Computed values

With r2SCAN, we obtain for YHfTaB6 (P6mm) a crystal density of 9.28 g cm⁻³, a ΔE vs. competing phases of 17 meV per atom, a cohesive energy of the solid of 7.04 eV atom⁻¹ and a total DOS at the Fermi energy of 0.12 per eV per atom.

Calculations on La2SnO (P4/nmm) with r2SCAN yield a crystal density of 6.42 g cm⁻³, a ΔE vs. competing phases of -6 meV per atom, a cohesive energy of the solid of 5.57 eV atom⁻¹ and a total DOS at the Fermi energy of 0.28 per eV per atom.

Calculations on Cs3InSb2 (C2/m) with r2SCAN yield a crystal density of 4.04 g cm⁻³, a ΔE vs. competing phases of 25 meV per atom and a cohesive energy of the solid of 2.17 eV atom⁻¹.

With r2SCAN+rVV10, we obtain for BaPtH3 (C2/c) a crystal density of 7.58 g cm⁻³, a ΔE vs. competing phases of 29 meV per atom and a cohesive energy of the solid of 3.72 eV atom⁻¹.

With r2SCAN, we obtain for InS (C2/m) a crystal density of 4.89 g cm⁻³, a ΔE vs. competing phases of 16 meV per atom and a cohesive energy of the solid of 3.37 eV atom⁻¹. As measured, InS (Pnnm) has a density of 5.18 g/cm³.

Calculations on Li3Mg2Cu3Ge3 (Imm2) with r2SCAN+rVV10 yield a crystal density of 4.99 g cm⁻³, a cohesive energy of the solid of 3.26 eV atom⁻¹ and a total DOS at the Fermi energy of 0.25 per eV per atom.

With r2SCAN, we obtain for CuBe (R-3m) a crystal density of 6.24 g cm⁻³, a cohesive energy of the solid of 3.92 eV atom⁻¹ and a total DOS at the Fermi energy of 0.302 per eV per atom.

Calculations on Nb4C3N (Pm-3m) with r2SCAN yield a crystal density of 7.87 g cm⁻³, a ΔE vs. competing phases of 54 meV per atom, a cohesive energy of the solid of 7.43 eV atom⁻¹ and a total DOS at the Fermi energy of 0.38 per eV per atom.

Calculations on Ti8NbGa2SbH3 (P4/mmm) with PBEsol yield a crystal density of 6.17 g cm⁻³, a ΔE vs. competing phases of 41 meV per atom and a total DOS at the Fermi energy of 0.98 per eV per atom.

With PBEsol, we obtain for Pd4H3 (Cmmm) a crystal density of 10.90 g cm⁻³, a ΔE vs. competing phases of 2 meV per atom and a total DOS at the Fermi energy of 0.27 per eV per atom.

With r2SCAN, we obtain for In2GaAl2O6N (P6_3mc) a crystal density of 5.83 g cm⁻³, a ΔE vs. competing phases of 52 meV per atom and a cohesive energy of the solid of 5.26 eV atom⁻¹.

Calculations on Hf2CO (R-3m) with r2SCAN yield a crystal density of 13.09 g cm⁻³, a ΔE vs. competing phases of 118 meV per atom, a cohesive energy of the solid of 7.68 eV atom⁻¹ and a total DOS at the Fermi energy of 0.22 per eV per atom.